Simulation summary

Crystal, Space group, System, Theory, Remark, Result
černýite (copper cadmium tin sulphide), -, -, PBE0, -, calculated gap between the highest occupied and lowest unoccupied levels 1.697 eV
α-sodium monouranate, -, "nitrogen replacing oxygen (N_{O}) (5-fold site), dopant: N, 6.25%", HSE06, -, calculated gap between the highest occupied and lowest unoccupied levels 1.916 eV; net spin magnetisation per cell 1 Bohr magnetons; max. atomic spin moment ms 0.513 Bohr magnetons
B2 ScCo, -, "tungsten replacing scandium (W_{Sc}), 1/16 substitution", HSE06, "doubtful: the moment doesn't fit the electron count, so bands are partly filled on this k-mesh", calculated gap between the highest occupied and lowest unoccupied levels 0.000 eV; net spin magnetisation per cell 5.25 Bohr magnetons; max. atomic spin moment ms 1.423 Bohr magnetons
ordered Hg0.4Zn0.6Te, "Cm, No. 8", "neutral mercury antisite on the tellurium site (Hg_{Te}) (site 3 of 5), supercell of 30 atoms", LDA, -, calculated gap between the highest occupied and lowest unoccupied levels 0.000 eV
rock-salt magnesium monoxide, -, "tellurium replacing magnesium (Te_{Mg}), 1/27 substitution", rev-vdW-DF2, -, calculated gap between the highest occupied and lowest unoccupied levels 1.422 eV
C40 chromium disilicide, -, "tellurium replacing silicon (Te_{Si}), 1/18 substitution", evGW0@r2SCAN, doubtful, calculated gap between the highest occupied and lowest unoccupied levels 0.159 eV
SiP2O7 (silicon diphosphate), "P21/c, No. 14", "indium replacing silicon (In_{Si}), 1/4 substitution", HSE12s, "doubtful: the k-points may have missed a band edge, or a crossing of bands", calculated gap between the highest occupied and lowest unoccupied levels 0.036 eV
In3NP2, "I-4m2, No. 119", "tellurium replacing phosphorus (Te_{P}), 1/10 substitution", HSE06, -, calculated gap between the highest occupied and lowest unoccupied levels 0.000 eV
Hg3Se2Te, Cc, "Sb substituting for Te, 1 in 6", HSE06, -, calculated gap between the highest occupied and lowest unoccupied levels 0.000 eV
In5GaN6, "R3, No. 146", -, PBEsol+D3(BJ), -, calculated gap between the highest occupied and lowest unoccupied levels 0.038 eV
Cu3N (tricopper nitride), "Pm-3m, No. 221", "arsenic replacing copper (As_{Cu}), dopant: As, 8.33%", HSE06, -, calculated gap between the highest occupied and lowest unoccupied levels 0.000 eV
β-PbO2, P42/mnm, -, AM05, -, calculated gap between the highest occupied and lowest unoccupied levels 0.000 eV
LaSbO4 (lanthanum orthoantimonate), "C2/c, No. 15", "nitrogen replacing oxygen (N_{O}) (4-fold site), 1/16 substitution", HISS, -, calculated gap between the highest occupied and lowest unoccupied levels 3.614 eV; net spin magnetisation per cell 1 Bohr magnetons; max. atomic spin moment ms 0.757 Bohr magnetons
SrV2P4O14, P-1, -, HISS, -, calculated gap between the highest occupied and lowest unoccupied levels 4.613 eV; max. atomic spin moment ms 1.658 Bohr magnetons
W3MoS5Te3, "P3m1, No. 156", -, HISS, -, calculated gap between the highest occupied and lowest unoccupied levels 0.039 eV
antiperovskite Ti3InN, -, "carbon replacing nitrogen (C_{N}), 1/8 substitution", N12, -, calculated gap between the highest occupied and lowest unoccupied levels 0.000 eV
AgAuS2, "P21/c, No. 14", "neutral gold monovacancy (V_{Au}), supercell of 32 atoms", rev-vdW-DF2, -, calculated gap between the highest occupied and lowest unoccupied levels 0.000 eV
Sb12Se2Te21, "R3, No. 146", pair in the middle configuration, r2SCAN+D3(BJ), -, calculated gap between the highest occupied and lowest unoccupied levels 0.000 eV
In2Ga2As3Sb, "Fmm2, No. 42", "silicon replacing antimony (Si_{Sb}), 1/4 substitution", r²SCAN, -, calculated gap between the highest occupied and lowest unoccupied levels 0.000 eV
Sb4Te3, R-3m, "Se substituting for Te (site 1 of 3), 4.17% Se", rVV10, -, calculated gap between the highest occupied and lowest unoccupied levels 0.000 eV
Ga7P4As2Sb, "R3m, No. 160", -, PBEsol, doubtful: it relaxed to a cell whose proportions differ from the given one's by over 8%, calculated gap between the highest occupied and lowest unoccupied levels 0.000 eV
Ca2GaGeAs, P21/m, "Sb substituting for Ge, 1 in 6", LDA, -, calculated gap between the highest occupied and lowest unoccupied levels 0.000 eV
In7As5Sb2, "I-4m2, No. 119", -, r²SCAN, -, calculated gap between the highest occupied and lowest unoccupied levels 0.000 eV
Fr2Na3Br5, "C2/m, No. 12", "neutral oxygen interstitial (O_{i}), supercell of 30 atoms", HSE06, -, calculated gap between the highest occupied and lowest unoccupied levels 2.690 eV; net spin magnetisation per cell 2 Bohr magnetons; max. atomic spin moment ms 1.542 Bohr magnetons